r²SCAN predicts that tetragonal TiSi2C3 (I-4m2) (+0.75% uniaxial strain along [001]) has a volume of 11.3 Å³ per atom.

PBEsol predicts that tetragonal NaCa2SbO (P4/mmm) has an elastic constant C13 of 24.48 GPa, an elastic constant C33 of 109.7 GPa, an elastic constant C44 of 44.03 GPa, a Poisson's ratio (Hill average) of 0.186, a longitudinal speed of sound in a polycrystal of 5.508 km/s and a transverse speed of sound in a polycrystal of 3.421 km/s.

OFR2 predicts that Hf2In2N (R-3m) has a density of states within about 0.2 eV of the Fermi level of 0.372 states/eV per atom.

r2SCAN+SOC predicts that ZnGaAlSeS2Te (P1) (remark: doubtful) has a hole mass (harmonic mean over directions) of 0.831 m_e.